DFT results

r²SCAN ΔSCF on r²SCAN+rVV10 geometries predicts that a surface Co atom (bonded to 7 Si, and to I of the adsorbate; 0.5 Å below the adsorbate-free surface's top heavy atom; one of 2 alike) beside reacted SiH2I2 (split into SiH2 (on Co and Si) and 2 × I (on Co and Si)) on clean Si-Co-Si trilayer-terminated CoSi2(111) (coverage 0.91 per nm²) (remark: its lab check passed, but had no case like this; its calibration, in a metal, may not carry over; other products may be lower) has a core-level Co 2p3/2 binding energy (from the Fermi level, calibrated to one measured line) of 778.36 eV.

RPBE ΔSCF on r²SCAN+rVV10 geometries predicts that a surface Co atom (bonded to 9 Co, and to O of the adsorbate; 0.2 Å above the adsorbate-free surface's top heavy atom; one of 6 alike) beside reacted MeSO3H (split into CH3O2S (on Co) and OH (on Co)) on clean Co(0001) surface (coverage 1.19 per nm²) (remark: its lab check passed, but had no case like this; its calibration, in a metal, may not carry over; other products may be lower; about the mean of a spin-split line) has a core-level Co 2p3/2 binding energy (from the Fermi level, calibrated to one measured line) of 778.10 eV.